Computed values

Q: What does PET-OMat-S+D3(BJ) (machine-learned potential) give for AsGa3P2 (Imm2, No. 44)?
A: The elastic Debye temperature θD is 381.9 K.

Task: estimate the PBE result for Al2C4Mo3Ti3 (P3m1, No. 156) (at 10 GPa).
Answer: density of states within about 0.4 eV of the Fermi energy 0.404 states/eV per atom

Task: estimate the PET-OMAD-S+D3(BJ) (machine-learned potential) result for AlB5N6 (P-62m, No. 189) (under biaxial strain of +4.5% in the (0001) plane).
Answer: strain energy 105.2 meV per atom and direction-averaged in-plane stress σip (positive for tension) 36.69 GPa

Task: estimate the PBEsol result for MoN2Ti (P-6m2, No. 187) (under biaxial strain of -1% in the (10-10) plane).
Answer: mean atomic volume 10 Å³ per atom